Computed values

formula; space group; case; functional; remark; result
zero-bias MIM junction of FE ZrO2(001) (Pca2_1) with Pt(111) on both sides; -; 8 cation planes thick, fcc Pt strained to fit the film, abrupt single-domain model, polarization counted from cubic fluorite; RPBE on r2SCAN+rVV10 geometries; "not checked against measurements; the electrode is strained by up to 5.3%; an electrode reconstructed"; out-of-plane E-field in the film (negative if depolarizing) 0.5 MV/cm
alpha-Si3N4; -; interstitial gold atom; HSE06; -; "nearest-neighbour Au–N distance, charge state +1 2.23 Å; nearest-neighbour Au–N distance, charge state 0 2.40 Å; nearest-neighbour Au–N distance, charge state -1 2.64 Å; nearest-neighbour Au–Si distance, charge state -3 2.48 Å; nearest-neighbour Au–Si distance, charge state -5 2.56 Å"
clean Ru(0001); -; "reaction Ru(tmm)(CO)3 → C7H5O3Ru* + H* (by C-H scission; Ru(tmm)(CO)3 = tricarbonyl(trimethylenemethane)ruthenium) at a full inhibitor layer of methanethiol (bound by MeSH → CH3S* + ½ H2; 6.3 per nm²), 1.57 nm² cell"; r2SCAN+rVV10; "an unconfirmed saddle; the inhibitors move aside, over an unknown barrier"; "transition-state C–H distance (reacting atoms) 1.57 Å; transition-state H–Ru distance (reacting atoms) 1.76 Å; transition-state C–Ru distance (reacting atoms) 2.05 Å"
Ir; Fm-3m; surface step with line direction [010] on the (100) plane, unreconstructed, one layer high, from the vicinal (701) surface with terraces 13.4 Å wide; PBEsol; such dipoles came out smaller than the few measured ones; step dipole per period along the edge (positive values lower the work function) 0.292 D
HfCo6Ge6; P6/mmm; r2SCAN structure; PBEsol + Boltzmann transport with a constant mean free path; "the same calculation in r2SCAN missed its lab check; so anisotropic that a polycrystal's value can lie far from the mean"; "1/(e·abs(mean R_H)) at 295 K 3.08 ×10²² cm⁻³; μ_H/λ at 295 K (mean free path λ in nm) 1.25 cm²/Vs"
W in place of one Al atom 4.2 Å below the Al/Ni-terminated NiAl(110) surface; -; -; rev-vdW-DF2; this method missed its lab check on pure metals; substitutional energy of W at the Al site (μ_W and μ_Al from the pure solids) 2.38 eV
m-ZrO2; -; magnesium substituting for zirconium, charge -2, no free-carrier scattering, 1e20 defects/cm³, averaged over directions; HSE06 (partly with r2SCAN force constants) + T-matrix and Boltzmann transport; "the same calculation in r2SCAN missed its lab check on dopants that give free carriers; the defect's scattering is probably a little low; the host's anharmonic force constants fit less well than usual"; "suppression of the phonon thermal conductivity at 300 K 14 %; excess thermal resistivity at 300 K 15 m K/kW"
clean Cu(111); -; "reaction HfCpCl3 → Hf(C5H5)Cl2* + Cl* (HfCpCl3 = trichloro(cyclopentadienyl)hafnium) at a full inhibitor layer of butanethiol (bound by BuSH → C4H9S* + ½ H2; 6.1 per nm²), 1.48 nm² cell, gas at 10 Pa"; transition-state theory on rev-vdW-DF2//r2SCAN+rVV10; "not checked against measurements; a surface atom is drawn up, over an unknown barrier; from a constrained structure, not a true saddle; its electronic state is in doubt; with estimated vibrations"; log10 of the rate constant from the adsorbed state in s⁻¹ at 250 °C -22.9
the gas-phase reaction WOF4(NMe3) → WOF4 + NMe3; -; -; a collision-limit estimate on CCSD(T)//PBE0-D3(BJ); not checked against measurements; "log10(k∞,max/s⁻¹) at 200 °C 4.8; log10(k∞,max/s⁻¹) at 300 °C 7.1; log10(k∞,max/s⁻¹) at 400 °C 8.7"
Si-terminated C49-TiSi2(021) slab (cell edges a < c < b) with adsorbed CH3CH2CH2; -; -; rev-vdW-DF2; -; "shortest C–Si bond length between adsorbate and surface 1.92 Å; shortest H–Ti bond length between adsorbate and surface 2.11 Å; C–C bond length in the adsorbate 1.53 Å"
gas-phase reaction Zn(NiPr2)2 → Zn(NiPr2) + NiPr2; -; -; a collision-limit estimate on CCSD(T)//PBE0-D3(BJ); not checked against measurements; "log10(k∞,max/s⁻¹) at 200 °C -15.3; log10(k∞,max/s⁻¹) at 300 °C -8.9; log10(k∞,max/s⁻¹) at 400 °C -4.4"
TiN(100) (clean surface); -; "reaction RuO4 → RuO3* + O* at a full inhibitor layer of pyrrole (bound by pyrrole → C4H4N* + ½ H2; 3.9 per nm²), less one molecule per cell,, 1.78 nm² cell"; r2SCAN+rVV10; "an unconfirmed saddle; the inhibitors move aside, over an unknown barrier"; "transition-state Ru–O distance (reacting atoms) 2.87 Å; transition-state O–Ti distance (reacting atoms) 1.71 Å"
an extra Ag atom in amorphous WN; -; relaxed from the largest voids, mean over sites; r2SCAN; a learned potential made the glass; "electrons lost by Ag at the lowest-barrier hop's transition state (Bader analysis) 0.36 e; volume enclosed by the zero-flux surfaces around Ag at the lowest-barrier hop's saddle point 15.3 Å³; magnetic moment of Ag at the saddle point of the lowest-barrier hop 0.0 μB; nearest-neighbour distance of Ag at the saddle point of the lowest-barrier hop 2.15 Å"
In-Ga-Zn oxide (amorphous, 1:2:1 metal atomic ratio); -; "O vacancy (charge +1; the missing O was bonded to 2 Ga and 1 Zn; nearest metals Ga at 1.6 Å, Zn at 2.6 Å, Ga at 2.7 Å, Ga at 2.9 Å and Ga at 3.1 Å)"; LAK on r2SCAN geometries; "not checked against measurements; a learned potential made the glass; this form is never the stable one in HSE06"; "rms width of the whole ESR spectrum from In, Ga and H hyperfine coupling 131.6 mT; standard deviation of the full EPR spectrum due to In, Ga and H hyperfine splittings excluding the largest-contributing nucleus 8.3 mT; spin delocalization (participation ratio, fraction of the ~170-atom cell) 0.026"
cubic Y2O3; -; zinc substituting for yttrium, charge -1, on the Y site with 6 O at 2.28 Å, atom: Y with 6 O at 2.23 to 2.34 Å, 3.4 Å from the defect; r2SCAN; -; "net Bader charge on Y in the ground state 2.20 e; change in Y Bader charge relative to the perfect crystal 0.00 e"
N_i in the Ru(0001)-electrode/amorphous SiO2/Ru(0001)-electrode stack with 1.1 nm⁻² of excess O; -; 1.0 Å from the electrode's outer plane at interface 1, 10.5×10¹³ per cm²; r2SCAN; "one site in one model; not checked against measurements"; ΔE_f at the gate-electrode Fermi level, N2 molecules as reference -1.38 eV
Ta single atom on suspended monolayer h-BN with a single V_N defect; -; -; HSE06+rVV10 on r2SCAN+rVV10 geometries; "the same calculation in r2SCAN+rVV10 missed its lab check; a lower state that displaces an atom of the sheet isn't counted"; "adsorption energy at the most stable site, relative to the isolated atom (positive = bound) 4.97 eV; energy at the most stable site relative to an adatom on the pristine sheet -4.29 eV"
perovskite CaTiO3 with 2 Ga for Ti and 1 O vacancy in 8 formula units; -; lowest arrangement found, stress-free, space group Pm, pseudocubic axes a ≤ b ≤ c; PBEsol on r2SCAN+rVV10 geometries; not checked against measurements; "mean Born effective charge Z*_aa of Ca 2.40 e; average Z*_bb(Ca) 2.41 e; Born effective charge along c averaged over all Ca ions 2.48 e; mean Born effective charge Z*_aa of Ti 6.47 e; average Z*_bb(Ti) 6.37 e; Born effective charge along c averaged over all Ti ions 6.95 e"
delta-Pd2Al3; P-3m1; -; r2SCAN + Boltzmann transport; this method missed its lab check; "phonon-limited electrical resistivity along a at 673 K 13.6 micro-ohm cm; ρ_ph along the c axis at 673 K 18.9 micro-ohm cm; direction-averaged phonon-limited resistivity at 673 K 15.0 micro-ohm cm"
low-density non-crystalline InGaZnO4 (mass density 5.53 g/cm³); -; "In atom (bonded to 5 O; 3.93 Å from the defect) at an O vacancy (charge +2; the missing O was bonded to 3 Ga and 1 Zn; nearest metals Ga at 2.1 Å, Zn at 2.3 Å, Ga at 2.4 Å, Ga at 2.4 Å and Ga at 3.1 Å)"; r2SCAN; "such values missed their lab check, which had only other elements; a learned potential made the glass"; "¹¹⁵In NQCC (C_Q) 79 MHz; asymmetry parameter of the nuclear quadrupole interaction 0.62"
O vacancy in a stack of amorphous HfO2 and amorphous SiO2 between TiN(001) electrodes with 1.7 more O per nm²; -; 2.1 Å from the electrode's outer plane at interface 1 (with the amorphous HfO2), at a site bonded to 2 Hf + 1 Ti, 8.6×10¹³ per cm²; LAK; "one site in one model; the defect moves or rebonds away from this site"; defect-induced gain in Bader electrons of the electrode 1.23
oxidation of the Si-Si linkage in Si(SiH3)2F-SiH3 (a molecular model of silicon) in aqueous media with H2O2 as the oxidant; -; 3 further explicit waters, etchant at 1 mol/L, multistep oxidation; ωB97M-V/SMD//B3LYP-D4; "this method missed its lab check; in ωB97M-V/SMD it lies below a neighboring minimum, so is no barrier from that side"; relative Gibbs energy of TS1 (Si-O bond forming and H transfer, 25 °C, separated reactants taken as zero) 41.6 kJ/mol
the gas-phase dissociative electron attachment e⁻ + Ga(OSiH3) → Ga + SiH3O⁻; -; -; CCSD(T)//ωB97X-D3(BJ); not checked against measurements; E_th (thermochemical, 0 K) 1.85 eV
hydroxylated (101) surface of α-cristobalite SiO2 with 4.9 single silanol groups nm⁻²; -; "etch step (*CH2)2(*O)SiF + H(g) → (*CH2)(*O)SiF• + *CH3 (H• breaking the Si-C back bond, from the C side; CH2 in place of two of the site's O neighbours), 1.63 nm² cell"; HSE06-D3(BJ)//r2SCAN+rVV10; "this method missed its lab check on barriers; semilocal DFT tends to lower or remove radicals' barriers"; "forward activation barrier starting from the adsorbed reactant 1.29 eV; transition state energy with respect to the separated reactants 1.26 eV; overall barrier height, max(E_j − E_i) for state j after state i 1.29 eV"